crystal & symmetry & functional & remark & result \\
\hline
TlSrPS4 & Pnma & r²SCAN+rVV10 & without LO-TO splitting & top optical phonon 575 cm⁻¹ \\
Hg2ZnS3 & #36 & r²SCAN + spin-orbit coupling & The undoped crystal's own electrons and holes change the coefficient by 10 μV/K or more up to 10¹⁸ per cm³ at 600 K and up to 10¹⁹ at 900 K, and the second set's often at heavier doping and lower temperature too. Those values, of which some even have their sign reversed, hang on the gap, and on giving electrons and holes the same relaxation time. r2SCAN usually makes a gap too narrow. HSE06 gives these bands a gap of 1.25 eV & undoped Seebeck coefficient with scattering by density of states (600 K) -494 μV/K; undoped Seebeck coefficient with scattering by density of states (900 K) -317 μV/K \\